When K2HCl (P4/mmm) is calculated with LDA, the bulk modulus is 21 GPa.
When SiRuGe (P4/nmm) is calculated with PET-MAD-S 1.6 (machine-learned potential), the bulk modulus is 140 GPa.